Calculated properties

compound  symmetry  theory  remark  magnetic moment [μB/atom]
Mg3Cd  Pm-3m  r2SCAN+rVV10  -  0.00
V3Mo3Ge2  R32  r2SCAN meta-GGA  -  0.00
FeSn2  I4/mcm  BEEF-vdW  -  0.00
LiLa2IrO6  P2_1/c  r2SCAN meta-GGA  the magnetic order is undecided  0.20
Pd3Te4  C2/m  r2SCAN+rVV10  -  0.00
SrLa2O4  Fd-3m  HSE06 hybrid DFT  -  0.00
MnSeO4  Pnma  r2SCAN+U+rVV10  -  0.00
CoW7(P2O7)8  P-1  r2SCAN+U  the magnetic order is undecided  0.19
Ti3IrN  Cmcm  DFT (PBEsol)  -  0.00
Ba3Rh4Ge16  I4/mmm  r2SCAN+rVV10  -  0.00
NbTe3  P2_1/m  vdW-DF-cx  -  0.00
LaAg2Bi2  P4/nmm  r2SCAN meta-GGA  -  0.00
RbFe2P2  I4/mmm  r2SCAN meta-GGA  -  0.00
Sc3PdAl3Ge2  P-62m  r2SCAN meta-GGA  -  0.00
V2AuC  P63/mmc  r2SCAN meta-GGA  -  0.00
MoCoP  Pnma  r2SCAN meta-GGA  the magnetic order is undecided  0.05